1. Zr$_{4}$GeTe$_{5}$ (space group C2/m): r2SCAN+rVV10 density 6.52 g/cm³, energy above competing phases 30 meV/atom, cohesive energy 5.07 eV/atom, states at Fermi level 0.40 per eV per atom
2. α-GaPO4 (space group P3121): r2SCAN+rVV10 density 3.66 g/cm³, energy above competing phases -48 meV/atom, cohesive energy 5.34 eV/atom [expt.: density = 3570 kg/m³]
3. Ga$_{2}$C$_{4}$As$_{2}$N$_{2}$H$_{16}$S$_{7}$ (space group C2/c): r2SCAN+rVV10 density 2.35 g/cm³, energy above competing phases 30 meV/atom, cohesive energy 3.71 eV/atom
4. TiFeO$_{3}$ (space group Cc): r2SCAN+U density 4.79 g/cm³, energy above competing phases 25 meV/atom [expt.: TiFeO3 (ilmenite, R-3): density = 4.786 g/cm³ (from unit cell)]
5. L12 Al$_{3}$Sc (space group Pm-3m): DFT (r2SCAN) density 3.06 g/cm³, energy above competing phases -83 meV/atom, cohesive energy 4.18 eV/atom, states at Fermi level 0.30 per eV per atom [expt.: density = 3.032 g/cm³ (X-ray density)]
6. MnNbSi (space group P-62m): DFT (r2SCAN) density 6.78 g/cm³, energy above competing phases 11 meV/atom, cohesive energy 5.38 eV/atom, states at Fermi level 0.56 per eV per atom
7. BeSiAsP (space group Cc): r2SCAN+rVV10 density 3.36 g/cm³, energy above competing phases 3 meV/atom, cohesive energy 4.20 eV/atom
8. BeLaSr$_{2}$O$_{5}$ (space group Pnma): r2SCAN+rVV10 density 5.62 g/cm³, energy above competing phases 36 meV/atom, cohesive energy 5.99 eV/atom